Calculated properties

SnSi2O6 (space group C222, no. 21) by HSE06@PBE -> calculated lowest direct bandgap 5.149 eV
NbVO5 (niobium vanadium oxide) (space group Cm, no. 8) by GGA-PBE -> conduction-band effective mass 1.20 m_e
ordered W0.25Mo0.75S2 (space group Cm, no. 8) by PET-OMat-S+D3(BJ) (machine-learned potential) -> K0 58 GPa
ordered Ge0.75Sn0.25 (space group P-4m2, no. 115) by PET-OMAD-S (machine-learned potential) -> c44 35.62 GPa, ν (Hill average) 0.280, Vickers hardness predicted by an empirical model 4.242 GPa, polycrystalline longitudinal elastic wave velocity vl 4.102 km s⁻¹, transverse elastic wave velocity in the polycrystal 2.269 km s⁻¹, elastic Debye temperature θD 255.3 K